First-principles data

At the optB88-vdW level, SnSSe (Cc) shows a ΔHf of -0.4 eV/atom.